First-principles data

- amorphous In-Ga mixed oxide with a molar In-to-Ga ratio of 3:1, O atom (bonded to 1 In and 2 Ga at 1.83 to 2.09 Å), pristine, quenched model 7: LAK on r2SCAN geometries (remark: such values missed their lab check; a learned potential made the glass) C_Q(¹⁷O) 4.79 MHz
- amorphous In-Ga mixed oxide with a molar In-to-Ga ratio of 1:5, O atom (bonded to 1 In and 2 Ga; 2.88 Å from the defect) at an O vacancy holding one H (charge +1; as H on metal; the missing O was bonded to 3 Ga; nearest metals Ga at 1.9 Å, Ga at 2.1 Å, Ga at 2.4 Å, Ga at 3.4 Å and Ga at 3.6 Å): LAK on r2SCAN geometries (remark: such values missed their lab check; a learned potential made the glass; includes a lasting rearrangement of the glass) C_Q(¹⁷O) 5.95 MHz
- amorphous In-Ga-Zn-O (In:Ga:Zn = 3:2:1), O atom (bonded to 2 In and 2 Ga; 2.71 Å from the defect) at an O vacancy holding two H (charge 0; as two H on metals; the missing O was bonded to 2 In, 1 Ga and 1 Zn; nearest metals Zn at 1.7 Å, Ga at 2.0 Å, In at 2.8 Å, In at 2.8 Å and In at 3.2 Å): HSE06 on r2SCAN geometries (remark: such values missed their lab check; a learned potential made the glass; includes a lasting rearrangement of the glass) C_Q(¹⁷O) 4.15 MHz
- amorphous In-Zn mixed oxide with a molar In-to-Zn ratio of 2:1, O atom (bonded to 4 In; 3.71 Å from the defect) at interstitial H (charge -1; as a hydroxyl; nearest metals Zn at 2.4 Å, Zn at 2.5 Å, In at 2.7 Å, In at 2.8 Å and In at 3.0 Å): HSE06 on r2SCAN geometries (remark: such values missed their lab check; a learned potential made the glass; metals trap two of the electrons, and in HSE06 such forms are almost never as stable as charge +1; includes a lasting rearrangement of the glass) C_Q(¹⁷O) 2.60 MHz